Calculated properties

## reaction Rh(C2H4)2(acac)* → Rh(C2H4)2* + acac* on Rh(111) precovered with 11.4 Al per nm², 1.57 nm² cell, acac: acetylacetonate
harmonic transition-state theory on rev-vdW-DF2 results
remark: this method missed its lab check on clean surfaces' barriers; the surface itself rearranges; it may split as it lands; the layer has a lower arrangement that the search missed; the search may have missed a lower arrangement of the layer; may be too fast, as any rise to the separated fragments isn't counted
lg(k<sub>fwd</sub>/s⁻¹) at 200 °C: 8.1
lg(k<sub>fwd</sub>/s⁻¹) at 300 °C: 9.1
lg(k<sub>fwd</sub>/s⁻¹) at 400 °C: 9.8

## reaction Ru(C2H5)(Cp)* → Ru(C2H5)* + (Cp)* on Ru(10-11)
harmonic transition-state theory on RPBE//rev-vdW-DF2 results
remark: an adsorbate's ring lies on the surface, and has nearly left its metal; the barrier may be too low, as DFT didn't follow the whole path
lg(k<sub>fwd</sub>/s⁻¹) at 200 °C: 12.4
lg(k<sub>fwd</sub>/s⁻¹) at 300 °C: 12.4
lg(k<sub>fwd</sub>/s⁻¹) at 400 °C: 12.4